| Formula | Symmetry | Case | Method | Remark | Result |
|---|---|---|---|---|---|
| B2 Nb1 | P6/mmm | vanadium interstitial | r²SCAN | not checked against measurements; the ideal crystal is unstable in this method; it pushes an atom of B off its site | V defect formation energy (reference: elemental bulk V) 7.96 eV |
| vanadium adatom on aluminum (111) | - | - | transition-state theory on r2SCAN+rVV10 | this method missed its lab check on barriers; only a scale, as the barrier is under 3 kT | jump rate per path along the easiest diffusion direction at 25 °C 3.2e+11 s⁻¹; jump rate per path along the easiest diffusion direction at 100 °C 4.8e+11 s⁻¹; jump rate per path along the easiest diffusion direction at 250 °C 7.7e+11 s⁻¹; jump rate per path along the easiest diffusion direction at 400 °C 1e+12 s⁻¹ |
| amorphous InGaZnO4 of low density (5.53 g/cm³) | - | O atom (neighbours Ga at 1.82 Å (which has 4 O), Ga at 1.86 Å (4 O), Zn at 2.02 Å (4 O); 2.41 Å from the defect) at an O vacancy (charge +2; the missing O was bonded to 3 Ga and 1 Zn; nearest metals Ga at 2.1 Å, Zn at 2.3 Å, Ga at 2.4 Å, Ga at 2.4 Å and Ga at 3.1 Å) | r2SCAN with half a core hole | such values missed their lab check; a learned potential made the glass | O K-edge onset energy relative to that of the same atom in the defect-free cell 0.02 eV; change in oxygen K-edge X-ray absorption centroid energy from that of the same atom without the defect -0.22 eV |
| Hf1 O4 Zr1 | Pc | complex of Mg incorporated on the Hf sublattice and an O-site vacancy, on the O site with 2 Hf + 2 Zr neighbours at a mean 2.19 Å, net spin 1 μB at charge -1 and 0 μB at charge -2, in a metastable form at charge -1 | DD-r2SCAN | such values missed their lab check | vertical luminescence energy for conduction-band electron capture, initial defect charge -1 0.66 eV; optical ionization energy (vertical) for electron detrapping from charge -2 2.52 eV |
| Ga1 P1 | - | complex of Si incorporated on the Ga sublattice and Si incorporated on the Ga sublattice, in its lowest form at each charge | HSE06 | not checked against measurements | defect relaxation volume in charge state +1 at EF = E_VBM -6.6 Å³; charge-state +1 relaxation volume, Fermi level pinned to the conduction band edge -9.8 Å³; lowest (most negative or least positive) strain derivative of the formation energy among defect orientations, (001) biaxial tension, charge state +1, Fermi level at the valence band maximum -44 meV/%; largest (most positive) strain derivative of the formation energy among defect orientations, (001) biaxial tension, charge state +1, Fermi level at the valence band maximum 84 meV/%; lowest slope of formation energy vs. tensile strain among defect orientations, uniaxial stress along [110], charge +1, Fermi level at the valence band maximum -87 meV/%; formation energy change per unit tensile strain under [110] uniaxial stress, highest value over orientations, q = +1, EF at the valence band maximum 43 meV/% |
| pristine Si-O bond near the interface of non-crystalline SiO2 on β-Ga2O3(-201) | - | 1.7 Å into the amorphous SiO2 from interface 1, total charge 0, reaction: Si-O + HF → Si-F + H-O | RPBE | one path at one site in one model; the bonds that change differ from those named; an end point may not be fully relaxed; the reactants have a lower arrangement; not checked against measurements | energy of reaction (final minus initial state) -0.79 eV |
| pristine (110) facet of Ta | - | ordered monolayer of the thiol C11H22S (R-SH → RS* + ½ H2, R = undec-10-enyl), 4.35 molecules per nm², 1 per cell | r2SCAN+rVV10 on rev-vdW-DF2 geometries | this kind of calculation missed its lab check; such changes were mostly too negative | WF shift vs. uncoated substrate -2.24 eV |
| one P atom on suspended monolayer hexagonal BN with a single B vacancy, its 3 rim atoms substituted with O | - | - | r2SCAN+rVV10 | r2SCAN+rVV10 missed the one such barrier measured; bonds of the sheet break open | ΔE from the free atom to the saddle point for through-sheet diffusion 2.17 eV; energy at the transition state for passing through, with respect to adsorption on the pristine sheet 2.31 eV |
| gaseous HfCp2(OH)2 | - | name: bis(cyclopentadienyl)dihydroxohafnium | binary-encounter-Bethe (BEB) theory on G0W0 levels//ωB97X-D3(BJ) | not checked against measurements | total ionization cross section at an incident electron energy of 70 eV 32.8 Å²; total ionization cross section at an incident electron energy of 100 eV 32.0 Å²; total ionization cross section at an incident electron energy of 200 eV 25.5 Å²; total ionization cross section at an incident electron energy of 500 eV 15.1 Å²; total ionization cross section at an incident electron energy of 1000 eV 9.15 Å² |
| H_i in a-In-Ge-O (In:Ge = 5:1) | - | 155-atom sample no. 4 | HSE06 | a learned potential made the glass; the activation energy is too high, to judge by measurements on In-Ga-Zn oxides | long-range Em from the lowest-energy site in the +1 charge state 1.19 eV |
| amorphous 1:3:2 indium-gallium-zinc oxide | - | Ga atom (neighbours O at 1.82, 1.82, 1.84 and 1.93 Å; nearest metal Zn at 2.82 Å; 3.68 Å from the defect) at an O vacancy (charge +2; the missing O was bonded to 1 In, 1 Ga and 2 Zn; nearest metals Ga at 2.0 Å, Zn at 2.1 Å, Zn at 2.5 Å, In at 2.7 Å and Ga at 3.5 Å) | r²SCAN | such values missed their lab check; a learned potential made the glass; includes a lasting rearrangement of the glass; the sign means little, as η is near 1 | nuclear quadrupole coupling constant C_Q of ⁷¹Ga 13.1 MHz; asymmetry parameter of the nuclear quadrupole interaction 0.93 |
| zinc-blende BP | F-43m | interstitial Cu, charge +1 | HSE06 (partly with r2SCAN force constants) + T-matrix | not checked against measurements | lowest resonance frequency in phonon scattering from the phase shifts, including broad resonances 4.0 THz |
| one Li atom on free-standing monolayer 1H-WS2 with two neighbouring S vacancies in the upper face | - | where it lands from above | r2SCAN+rVV10 | - | d_min(Li–S) 2.63 Å |
| Ni(acac)2 adsorbed on Al-terminated NiAl(100) | - | acac: acetylacetonate | r2SCAN+rVV10//rev-vdW-DF2 | the same calculation in rev-vdW-DF2 missed its lab check on binding energies | Gibbs adsorption energy within the harmonic approximation at 200 °C and 10 Pa -5.42 eV; Gibbs adsorption energy within the harmonic approximation at 300 °C and 10 Pa -5.07 eV; Gibbs adsorption energy within the harmonic approximation at 400 °C and 10 Pa -4.71 eV |
| monoclinic ZrO2 | - | N interstitial, net spin 1 μB at charge +4 and 0 μB at charge +3, in a metastable form at charge +3 | HSE06 | one charge is never the lowest (negative U); from an extrapolated curve; such barriers missed their lab check, and real ones can be far lower | Marcus-theory energy barrier to electron capture, initial charge +4 1.03 eV |
| Be-doped GaAlAs2 (P-4m2, 6.25% of Ga sites substituted, 6.8×10²⁰ cm⁻³) | - | ordered alloy, periodic array of neutral dopants, at the undoped r2SCAN lattice, no spin-orbit coupling | LAK on r2SCAN geometries | not checked against measurements | Fermi energy below the valence band edge for jellium doping of the pure host to the same hole density 0.185 eV |
| tetragonal BaTiO3 | P4mm | Er on Ti's site | r²SCAN | the perfect host is probably unstable at 0 K; this charge state isn't settled | nearest-neighbour Er–O distance, charge state 0 2.15 Å; off-center distance of the Er dopant, charge state 0 0.08 Å |
| Al1 As1 | - | Al-on-As antisite defect, net spin 3 μB at charge +1 and 2 μB at charge 0 | DD-r2SCAN | such values missed their lab check | Franck–Condon shift dFC in charge state +1, from the geometry of charge state 0 0.29 eV; Huang–Rhys factor for lattice relaxation after the charge-state change 0 → +1, evaluated in charge state +1 12; energy of the effective phonon mode at charge +1, 1D configuration coordinate for the +1/0 transition 22 meV; Franck–Condon shift dFC in charge state 0, from the geometry of charge state +1 0.32 eV; Huang–Rhys factor for lattice relaxation after the charge-state change +1 → 0, evaluated in charge state 0 12; energy of the effective phonon mode at charge 0, 1D configuration coordinate for the +1/0 transition 25 meV |
| tetragonal SrTiO3(001) with TiO2 termination, initially bare, after uptake of 2.5 HCl/nm² | - | 1.21 nm² cell | HSE06//r2SCAN+rVV10 | - | valence-band maximum (VBM) of the upper half-slab on the absolute vacuum scale -8.33 eV; LUMO level of the upper half of the slab relative to vacuum -4.74 eV |
| decomposition of adsorbed Ir(CH2CHCH2)3 to adsorbed Ir(CH2CHCH2)2 and adsorbed CH2CHCH2 on Ir(211) with 5.5 preadsorbed H atoms per nm² | - | 1.82 nm² cell | harmonic transition-state theory on r2SCAN+rVV10//rev-vdW-DF2 | the same calculation in rev-vdW-DF2 missed its lab check on clean surfaces' barriers; may be too fast, as any rise to the separated fragments isn't counted | log10(k1/s⁻¹), forward step, T = 200 °C 9.2; log10(k1/s⁻¹), forward step, T = 300 °C 9.9; log10(k1/s⁻¹), forward step, T = 400 °C 10.4 |
| aqueous Si–Si hydrolysis of the silicon model cluster Si(SiH3)F2–SiH3 | - | 4 further explicit waters, in pure water, an alternative to the lowest path found, associative path | r2SCAN-D4/SMD//B3LYP-D4 | this method missed its lab check | Gibbs free energy of activation ΔG‡ at 25 °C for the greatest climb from the reactants or any previously reached minimum 73.6 kJ mol⁻¹ |
| the reaction CH3F* → CH3* + F* on Si-terminated Mo5Si3(110) | - | - | rev-vdW-DF2 | a structure isn't fully relaxed | breaking C-F bond distance at the TS 2.07 Å; magnitude of the imaginary frequency at the transition state in the rigid-slab approximation 172 1/cm; net charge on the adsorbate at the saddle point (Bader partitioning) -0.48 e; zero-point vibrational energy correction to the forward reaction barrier -0.12 eV |
| Si(100)-(2×1) with the dangling bond of each dimer atom saturated by H | - | band of the bend of SiH bonded to three Si (2 modes per cell) at the reacting site before the step Si-H* + HfCl4 → Si-Cl* + HfHCl3, 1.2 nm² cell | r2SCAN+rVV10 | not checked against measurements | per-cell infrared absorption intensity for light polarized normal to the surface 0.2 km/mol |
| Al1 N1 | - | complex of C incorporated on the N sublattice and C incorporated on the N sublattice, in its lowest form at each charge | DD-r2SCAN | the spin is unsure; not checked against measurements | lowest of the three principal elastic dipole components, charge +2, Fermi level pinned to the VBM (positive = lattice dilation) 8.1 eV; intermediate principal value of the elastic dipole tensor (positive = expansive) for charge state +2, Fermi level at the VBM 13.1 eV; most positive principal value of the elastic dipole tensor for charge state +2, Fermi level pinned at the VBM (positive for an expansive defect) 24.7 eV |
| Mo(N(CH3)2)4 adsorbed on Mo(110) precovered with 14.3 Al per nm² | - | 1.75 nm² cell | rev-vdW-DF2 | this method missed its lab check on clean surfaces; an adsorbed state may be short-lived; it binds differently on the clean surface | change in adsorption energy relative to the clean surface (positive = weaker binding) 2.99 eV |
| gas-phase electron-impact dissociative ionization e + Fe(CO)3(PF3) → Fe(CO)2(PF3)⁺ + CO + 2e | - | - | B2GP-PLYP-D3(BJ)//ωB97X-D3(BJ) | not checked against measurements; a ground state's spin is unsure; spin-contaminated | thermochemical threshold at 0 K 9.28 eV |
| gas-phase silylation Cu(iPr-amd) + Si2Cl6 → Cu(SiCl3) + SiCl3N(C(CH3)(NCH(CH3)2))(CH(CH3)2) | - | iPr-amd: N,N'-diisopropylacetamidinate | transition-state theory with Eckart tunneling on ωB97M-V//ωB97X-D3(BJ) | not checked against measurements; in ωB97M-V at 300 °C it's limited by collisions, so only an upper bound; overstated, as the saddle lies below the reactants; the pair may be trapped as a complex | log₁₀ reaction probability per collision (100 °C, high-pressure limit) 0.0; log₁₀ reaction probability per collision (200 °C, high-pressure limit) 0.0; log₁₀ reaction probability per collision (300 °C, high-pressure limit) 0.0; log₁₀ reaction probability per collision (400 °C, high-pressure limit) 0.0 |
| amorphous 5:1:3 indium-gallium-zinc oxide | - | Zn atom (bonded to 4 O at 1.91 to 2.15 Å), defect-free, quenched sample 5 | r²SCAN | such values missed their lab check; a learned potential made the glass | ⁶⁷Zn quadrupolar coupling constant C_Q -33.2 MHz; asymmetry parameter of the nuclear quadrupole interaction 0.55 |
| rearranged form of bare monoclinic HfO2(001), then modified (added HCl: 5.7 per nm²) | - | recoil ejection of HfCl from the surface, kick along the outward normal to the group HfCl as a whole, which has 5 Hf-O and 1 Hf-Cl bonds to the surface and whose Hf lies 2.21 Å below the highest atom, 1.06 nm² cell at 0 K | r²SCAN | - | average Bader charge on the bonded O neighbours prior to recoil -1.32 e |
| indium zinc oxide (amorphous, 1 In per 3 Zn) | - | O atom (bonded to 1 In and 3 Zn at 1.95 to 2.14 Å), defect-free, quenched sample 6 | r²SCAN | such values missed their lab check; a learned potential made the glass | nuclear quadrupole coupling constant C_Q of ¹⁷O -2.46 MHz; asymmetry parameter of the nuclear quadrupole interaction 0.43 |
| SiO2-covered Si(001) (model #3) | - | Si atom (bonded to 1 H at 1.48 Å and 3 Si at 2.32 to 2.33 Å; bonded to the added H; 2.1 Å into the Si from the interface) at a Si vacancy with added 2 H (charge -1; spin moment 1 μB; 3.4 Å into the Si from the interface) in a stack | r2SCAN ΔSCF on HSE06 geometries | atoms' shifts narrowly missed their lab check; one small model of the interface; the mean of any spin-split line; the frozen core made Si's shifts 12% too large in test molecules | ΔBE (Si 2p, same atom, with defect minus without) -0.38 eV |
| amorphous 2:1:1 indium-gallium-zinc oxide | - | O atom (bonded to 2 In, 1 Ga and 1 Zn at 1.95 to 2.30 Å) (the higher in coupling of 2 such), defect-free, quenched sample 8 | r²SCAN | such values missed their lab check; a learned potential made the glass | nuclear quadrupole coupling constant C_Q of ¹⁷O -1.60 MHz; asymmetry parameter of the nuclear quadrupole interaction 0.58 |